Calculated properties

Within HSE06 hybrid DFT, monoclinic PdS2 in C2/c, No. 15 is found to have a theoretical least direct gap of 1.43 eV.

cubic TiTaRe2 in Fm-3m, No. 225 was studied in r2SCAN meta-GGA, where its bulk modulus equals 272 GPa.

Within DFT (PBEsol), ScMoN2 in P63/mmc is found to have a formation energy of -1.25 eV/atom.

Within r2SCAN meta-GGA, orthorhombic TiTaO4 in Pmn2_1, No. 31 is found to have a shear modulus of 95 GPa and a Young's modulus of 244 GPa.

In4SbP3 in P-4m2 was studied in r2SCAN+rVV10, where its theoretical band gap equals 0.41 eV.

inverse spinel Mg2SnO4 in Imma, No. 74 was studied in G0W0 with spin-orbit coupling, where its theoretical band gap equals 5.49 eV.

orthorhombic CaNiO3 in Cmcm, No. 63 was studied in HSE06 hybrid DFT, where its theoretical band gap equals 1.79 eV.

Within r2SCAN meta-GGA, monoclinic SrAg6Al4Ge2O12 in Cm, No. 8 is found to have a shear modulus of 50 GPa and a Young's modulus of 130 GPa.

monoclinic Mg2Si5O12 in P2/c, No. 13 was studied in r2SCAN meta-GGA, where its formation energy equals -3.00 eV/atom.

Within r2SCAN meta-GGA, Mn5Ni in Amm2 is found to have a bulk modulus of 95 GPa.

monoclinic BaCa2MgCd5AsP5 in Cm, No. 8 was studied in r2SCAN meta-GGA, where its density equals 4.82 g/cm³, its energy above competing phases equals 28 meV/atom and its cohesive energy equals 3.00 eV/atom.

Within r2SCAN meta-GGA, the (100) face of monoclinic RbSb2O4(PO4) in C2/c, No. 15 is found to have an ionization energy of 7.15 eV.

rhombohedral SrPbSe2 in R-3m, No. 166 was studied in r2SCAN+rVV10, where its net magnetic moment equals 0.00 μB/atom.

tetragonal PtTiO4 in I4_1md, No. 109 was studied in r2SCAN meta-GGA, where its mean linear thermal expansion at 300 K in the full quasi-harmonic approximation by r2SCAN equals 3.9 10⁻⁶/K, its share of the positive part of the expansion at 300 K that modes with a negative Grüneisen parameter cancel, by r2SCAN equals 1 % and its ratio of the lattice thermal conductivity to the linear expansion at 300 K in r2SCAN equals 3.84 MW/m.

Within Boltzmann equation in PET-MAD, on a structure that the potential relaxed and DFT didn't, YN in P63/mmc (temperature: 300) is found to have a mean lattice thermal conductivity at 300 K by the Boltzmann equation in a learned potential of 53.76 W/(m K), a lattice thermal conductivity in its best direction at 300 K by the Boltzmann equation in a learned potential of 80.36 W/(m K), a lattice thermal conductivity in its worst direction at 300 K by the Boltzmann equation in a learned potential of 40.46 W/(m K), a ratio of the best direction's lattice thermal conductivity to the worst's at 300 K by the Boltzmann equation in a learned potential of 1.99, a mean lattice thermal conductivity with one isotope of each element at 300 K by the Boltzmann equation in a learned potential of 53.77 W/(m K) and a mean width of the phonons, as a share of their frequency, at 300 K by the Boltzmann equation in a learned potential of 1.16 %.

Within HSE06 hybrid DFT, ZnBeO2 in P41212 is found to have a theoretical band gap of 4.62 eV.

Within r2SCAN+U, Mg2W3O8 in P63mc is found to have a theoretical band gap of 2.77 eV.

Within r2SCAN meta-GGA, hexagonal CrB2 in P6_3/mmc, No. 194 is found to have a density of 5.26 g/cm³, a cohesive energy of 5.63 eV/atom and a states at Fermi level of 0.31 per eV per atom. As measured, CrB2 (P6/mmm) has a density of 5.15 g/cm³.

orthorhombic BaPd4Sb3 in Cmcm, No. 63 was studied in r2SCAN meta-GGA, where its net magnetic moment equals 0.00 μB/atom.

orthorhombic Na2NiO2 in Cmc2_1, No. 36 was studied in r2SCAN+U, where its density equals 3.91 g/cm³ and its energy above competing phases equals -17 meV/atom.

Within r2SCAN meta-GGA, cubic HfP2O6 in Pa-3, No. 205 is found to have a volume of 15.1 Å³/atom.

Ag5Zn3Al3 in R3m was studied in r2SCAN meta-GGA, where its shear modulus equals 44 GPa and its Young's modulus equals 116 GPa.

orthorhombic Ba4SrFeRu2O12 in Fmm2, No. 42 was studied in r2SCAN+U, where its formation energy equals -2.31 eV/atom.

Within r2SCANh, cubic Ca6GeO8 in Fm-3m, No. 225 (remark: without LO-TO splitting) is found to have a highest zone-center phonon frequency of 551 cm-1.